Ti + Xe system (two neutral atoms in free space), zero of energy at infinitely separated atoms, lowest electronic state obtained
functional: scalar-relativistic MP2
remark: not checked against measurements
potential energy of interaction with the atoms 0.4 Å apart: 3649.1 eV
potential energy of interaction with the atoms 0.45 Å apart: 2661.7 eV
potential energy of interaction with the atoms 0.5 Å apart: 1968.0 eV
potential energy of interaction with the atoms 0.6 Å apart: 1090.5 eV
potential energy of interaction with the atoms 0.7 Å apart: 647.7 eV
potential energy of interaction with the atoms 0.8 Å apart: 413.4 eV

gaseous SBr
functional: PBE0-D3(BJ)
total dipole moment: 0.44 D
orbital energy of the HOMO: -6.92 eV
calculated E_LUMO − E_HOMO: 2.47 eV
E_ZPE: 2.8 kJ mol⁻¹
standard absolute molar entropy, 298 K: 245 J/(mol K)
ω of the strongest IR band (harmonic): 474 cm-1

a-SiO2 terminated by OH at an areal density of 4.1 nm⁻², band of the N-C stretch of CH3 bonded to N (mixed with the N-C stretch of CH2 bonded to C and N; skeletal bend at Hf bonded to three N and O; the highest in wavenumber of 3 such; one mode per cell) at the reacting site after the step O-H* + Hf(NEtMe)4 → O-Hf(NEtMe)3* + HNEtMe, lateral cell size 1.5 nm²
functional: rev-vdW-DF2
remark: one small patch, and a learned potential made the glass; the product may have lower forms
avg. bond length (stretching bonds): 1.451 angstrom

clean monoclinic HfO2(001) surface, surface O atom (bonded to 2 Hf, and to Al of the adsorbate; 0.1 Å above the adsorbate-free surface's top heavy atom; O-Hf 1.98 to 2.45 Å, O-adsorbate Al 1.78 Å) beside reacted AlMe3 (split into C2H6Al (on Hf and O) and CH3 (on Hf)), coverage 0.95 × 10¹⁴ cm⁻²
functional: r2SCAN on r2SCAN+rVV10 geometries
remark: the surface is metastable, as it has a lower form; other products may be lower
O Bader charge (ground state): -1.44 e
q_Bader(O) with the core hole (hole charge included): -0.84 e

reaction RhO(EtCp)* → Rh(EtCp)* + O* on Rh(211)
functional: r2SCAN+rVV10//rev-vdW-DF2
remark: the same calculation in rev-vdW-DF2 missed its lab check; a bond is so stretched that an adsorbate may be little more than its pieces; the barrier may be far too high, as the path may not begin at the reactant's lowest pose; the slab's lower magnetic state isn't used
intrinsic activation energy of the surface step, from the adsorbed reactant: 0.58 eV

Cl-doped puckered SnSe monolayer, Cl on the Se sublattice, free-standing
functional: dielectric-dependent range-separated hybrid r2SCAN
remark: the same atoms are lower as another defect; such values missed their lab check
ε(+/-) − E_v: 1.47 eV
E_c − ε(+/-): 0.73 eV
Fermi-level position of the +1/-1 charge-state transition, with the vacuum level as zero: -3.62 eV

4H-SiC, C self-interstitial, 4H polytype, charge 0, Cs symmetry, local vibrational mode: the 4th highest of 4, in a phonon gap
functional: r2SCAN meta-GGA
remark: its lab check passed, but had no case like this; the ground state's spin is unsure
harmonic vibrational frequency shift on substituting ¹³C for the defect's ¹²C: -4.3 cm-1

electron-impact dissociative attachment of SiF2ClBr gas forming SiF2Br and Cl⁻
functional: CCSD(T)//ωB97X-D3(BJ)
remark: not checked against measurements
thermochemical reaction threshold ΔE(0 K): 1.35 eV

alpha-Al2O3, complex formed by Zn on the Al site and a vacant Al site, minimum-energy geometry along the jump path
functional: DFT (PBEsol)
remark: the pair may not be bound; a rival form or path lies close; not checked against measurements
algebraically smallest eigenvalue of P_ij, the elastic dipole tensor, in the -4 charge state with E_F at the valence-band edge (positive if the crystal expands): 3.8 eV
elastic dipole P_mid (intermediate eigenvalue, positive for outward expansion of the crystal), charge -4, E_F = VBM: 28.6 eV
P_1 in the -4 charge state for E_F = E_v (elastic dipole principal values ordered P_1 ≥ P_2 ≥ P_3, positive for dilatation of the crystal): 31.0 eV

wurtzite GaN with La on 16.7% of the cation sites, (0001) film at -2% biaxial strain, one quasi-random Ga40La8N48 cell
functional: HSE06 on r2SCAN+rVV10 geometries
remark: this method missed its lab check
calculated E_g (counting any defect levels): 2.54 eV

F + Fe system (two neutral atoms in free space), most stable electronic state found within the spin-unrestricted approach
functional: scalar-relativistic r2SCAN
⟨S²⟩ at 0.4 Å: 3.76
⟨S²⟩ at 0.45 Å: 3.75
⟨S²⟩ at 0.5 Å: 3.75
⟨S²⟩ at 0.6 Å: 3.75
⟨S²⟩ at 0.7 Å: 3.75
⟨S²⟩ at 0.8 Å: 3.75

N substituting for Se in free-standing monolayer GaSe
functional: HSE06 hybrid DFT
remark: the defect holds the carrier little better than the perfect sheet does; such values missed their lab check
ε(+/0) − E_v: -0.14 eV
E_c − ε(+/0): 2.99 eV
Fermi-level position of the +1/0 charge-state transition, with the vacuum level as zero: -6.45 eV